Calculated properties

Task: estimate the GFN1-xTB (tight binding) result for As4BGa3 (space group No. 8).
Answer: K0 71 GPa

Q: What does PET-OMat-S (machine-learned potential) give for AgCoCu4Sn2 (space group No. 25)?
A: The K0 is 105 GPa.

Q: What does hybrid DFT (HSE06) give for AgAl2Cu2Ni3 (space group No. 47)?
A: The K0 is 153 GPa.

Task: estimate the DFT (r2SCAN) result for Ag3GaTe4 (space group I-42m).
Answer: K0 47 GPa

Task: estimate the DFT (r2SCAN) result for Ge3Sn2Se2Te3 (space group C2/m).
Answer: K0 42 GPa

Task: estimate the PET-OMat-S (machine-learned potential) result for NiPdSiSr (space group No. 186).
Answer: K0 69 GPa

Q: What does PET-OMAD-S (machine-learned potential) give for AlAsHRb (space group No. 186)?
A: The K0 is 35 GPa.

Q: What does DFT (PBEsol) give for AlSe2 (space group P1) (remark: doubtful: this method may have relaxed the cell to another structure than the given one)?
A: The K0 is 28 GPa.